With DFT (r2SCAN), we obtain for trigonal CSi3 [P3m1, #156] (+2.4% biaxial strain in the (0001) plane, other dimensions held) an average distance from each atom to its closest neighbor of 2.064 Å, a minimum distance from C to its nearest neighbors of 1.910 Å and a d_max from C to its first coordination shell of 2.100 Å.
Calculations on orthorhombic Ca2O6SnTi [Pmm2, #25] with DFT (PBEsol) yield a mean atomic volume of 12.6 A^3/atom.
With SevenNet-0 (machine-learned potential), we obtain for WC-type molybdenum mononitride (-2% biaxial strain in the (10-10) plane) an E(ε) − E(0) of 12.40 meV/atom and an average in-plane stress (σxx + σyy)/2 (tensile > 0) of -9.525 GPa.
With DFT (r2SCAN), we obtain for hexagonal ordered Si0.5Ge0.5 [P-6m2, #187] (-0.8% biaxial strain in the (0001) plane) (remark: doubtful) an εs of 12.7.